Calculated properties

Within SevenNet-0 (machine-learned potential), RbLiO2 in P63/mmc is found to have a ΔHf of -1.18 eV per atom.

Within PET-OMAD-S+D3(BJ) (machine-learned potential), I8BrCl3 in P1, No. 1 is found to have a ΔHf of -0.50 eV per atom.

Within r²SCAN, K2FBr in R-3m is found to have a ΔHf of -2.44 eV per atom.

Within HSE, CaKClBr2 in Cmcm, No. 63 is found to have a ΔHf of -2.24 eV per atom.

chalcopyrite LiInSe2 in I-42d was studied in SOGGA (remark: doubtful: it includes the strain energy of another functional's geometry), where its ΔHf equals -0.79 eV per atom.

Within r2SCAN+SOC, Ti2VC3 in P4/mmm is found to have a ΔHf of -0.88 eV per atom.

Within LDA, Al2TiHf in P4/mmm, No. 123 is found to have a ΔHf of -0.39 eV per atom.

In experiments on MoS3 (phase not stated), the formation enthalpy is -256.1 kJ/mol, or -0.6636 eV/atom (298 K). MoS3 in Imma was studied in SCAN+rVV10, where its ΔHf equals -0.39 eV per atom.

Within r²SCAN, Ga2Al3As4Bi in R3m is found to have a ΔHf of -0.39 eV per atom.

Within SOGGA, In2GaZnAu4Ba2 in C222, No. 21 is found to have a ΔHf of -0.49 eV per atom.

Hg2GePbBi4 in I-4, No. 82 was studied in r2SCAN+SOC, where its ΔHf equals 0.13 eV per atom.

Within GGA-PBEsol, TiNbAlC in P63mc is found to have a ΔHf of -0.70 eV per atom.